| compound | symmetry | case | functional | result |
|---|---|---|---|---|
| In$_{4}$HgAs$_{4}$Se | R3m | (11-20) surface plane, 4.3 Å film | DFT-r2SCAN | mean distance to the nearest neighbour 2.568 Å; distance between the film's outermost nuclei 3.011 Å; shortest distance between two atoms 2.500 Å |
| Rh$_{5}$W | Amm2 | (010) surface plane, 6.8 Å film | DFT-r2SCAN | mean distance to the nearest neighbour 2.580 Å; distance between the film's outermost nuclei 5.496 Å; shortest distance between two atoms 2.531 Å |
| BaTiPt | P4/nmm | (101) surface, 11.6 Å film | DFT-r2SCAN | mean distance to the nearest neighbour 2.782 Å; distance between the film's outermost nuclei 10.23 Å; shortest distance between two atoms 2.419 Å |
| ordered Ga$_{0.5}$Al$_{0.5}$Bi | R3m | (11-20) surface plane, 11.2 Å film | DFT-r2SCAN | mean distance to the nearest neighbour 2.740 Å; distance between the film's outermost nuclei 9.570 Å; shortest distance between two atoms 2.717 Å |
| InZnMg | - | (11-20) film, about 9 Å thick, with Al for the outermost In | DFT-PBEsol | mean distance to the nearest neighbour 2.760 Å; height between the outermost atoms 7.061 Å; distance from a replaced site to the nearest atom of the rest of the film 2.586 Å |
| TlAcSe$_{2}$ | R-3m | (11-20) surface plane, 13.5 Å film | DFT-HSE06 | mean distance to the nearest neighbour 3.064 Å; distance between the film's outermost nuclei 11.21 Å; shortest distance between two atoms 2.970 Å |
| Pt$_{5}$Mo | - | (010) film, about 12 Å thick, with Ir for the outermost Pt | DFT-PBEsol | mean distance to the nearest neighbour 2.628 Å; height between the outermost atoms 9.466 Å; distance from a replaced site to the nearest atom of the rest of the film 2.543 Å |
| ordered PbSe$_{0.5}$Te$_{0.5}$ | R3m | (11-20) surface plane, 8.7 Å film | DFT-HSE06 | mean distance to the nearest neighbour 2.897 Å; distance between the film's outermost nuclei 6.729 Å; shortest distance between two atoms 2.754 Å |
| VTi$_{2}$CN$_{2}$ | I4/mmm | (110) surface plane, 8.3 Å film | DFT-r2SCAN | mean distance to the nearest neighbour 2.006 Å; distance between the film's outermost nuclei 6.451 Å; shortest distance between two atoms 1.896 Å |
| Al$_{5}$Co$_{4}$Fe | P4/mmm | (110) surface plane, 8.0 Å film | DFT-PBEsol | mean distance to the nearest neighbour 2.407 Å; distance between the film's outermost nuclei 6.385 Å; shortest distance between two atoms 2.376 Å |
| Nb$_{3}$Ta$_{2}$Zr | P4/mmm | (110) surface plane, 9.3 Å film | DFT-r2SCAN | mean distance to the nearest neighbour 2.753 Å; distance between the film's outermost nuclei 7.200 Å; shortest distance between two atoms 2.696 Å |
| Sc5ZrSb6 | C2/m | (010) surface, 12.3 Å film | DFT-r2SCAN | mean distance to the nearest neighbour 2.886 Å; distance between the film's outermost nuclei 10.72 Å; shortest distance between two atoms 2.800 Å |